Calculated properties

With DFT-r2SCAN, we obtain for CuRhSe2S2 (P21/c, #14) a rigidity modulus of 45 GPa and an E of 118 GPa. Calculations on LiBi3S5 (P-1, #2) with r2SCAN+rVV10 yield a rigidity modulus of 22 GPa and an E of 55 GPa. With DFT-r2SCAN, we obtain for MgHf2CoNi2Sb3 (Cm) a rigidity modulus of 78 GPa and an E of 195 GPa. Calculations on Ca2MgN2 (P21/c, #14) with DFT-r2SCAN yield a rigidity modulus of 42 GPa and an E of 103 GPa. Calculations on Mg3CdPo4 (I-42m, #121) with r2SCAN+rVV10 yield a rigidity modulus of 11 GPa and an E of 30 GPa. Calculations on Mg14Ti7O12N9 (P-3m1, #164) with DFT-r2SCAN yield a rigidity modulus of 155 GPa and an E of 371 GPa. With DFT-r2SCAN, we obtain for Mg3Rh4Al (R-3m, #166) a rigidity modulus of 78 GPa and an E of 199 GPa. With DFT-r2SCAN, we obtain for LiYSnBi (P4/nmm, #129) a rigidity modulus of 24 GPa and an E of 60 GPa. Calculations on Zn2NF (Pna21, #33) with DFT-r2SCAN yield a rigidity modulus of 18 GPa and an E of 47 GPa. With DFT-r2SCAN, we obtain for NaSrLaZn3O6 (P212121, #19) a rigidity modulus of 48 GPa and an E of 122 GPa. Calculations on Ta10Sb5As2I (Pm, #6) with r2SCAN+rVV10 yield a rigidity modulus of 66 GPa and an E of 168 GPa. With DFT-r2SCAN, we obtain for Dy2MgTiO6 (Pm) a rigidity modulus of 68 GPa and an E of 177 GPa. With DFT-PBEsol, we obtain for Sc2CoGa2Al10 (P4/mmm, #123) a rigidity modulus of 58 GPa and an E of 144 GPa. Calculations on K2InAlSn4 (Cc, #9) with r2SCAN+rVV10 yield a rigidity modulus of 28 GPa and an E of 67 GPa. With r2SCAN+rVV10, we obtain for MgHgSi2As4 (I-4, #82) a rigidity modulus of 33 GPa and an E of 86 GPa. Calculations on YTa2O6 (Pmc21, #26) with DFT-r2SCAN yield a rigidity modulus of 63 GPa and an E of 169 GPa.